Crystal  Method  Remark  log₁₀ of the forward rate constant k_f (s⁻¹) at 200 °C  log₁₀ of the forward rate constant k_f (s⁻¹) at 300 °C  log₁₀ of the forward rate constant k_f (s⁻¹) at 400 °C  log10 of the backward rate constant in site⁻¹ s⁻¹ at 300 °C and unit coverages
surface reaction CH2C(C)C(C)CH_ads → CH2CC_ads + CHCC_ads over Ru(10-11)  harmonic transition-state theory on r²SCAN+rVV10//rev-vdW-DF2  the same calculation in rev-vdW-DF2 missed its lab check on barriers  4.9  6.4  7.5  2.5
*CHCO → *CHC + *O over Mo(321)  harmonic transition-state theory on rev-vdW-DF2  this method missed its lab check on barriers  9.7  10.3  10.8  -4.5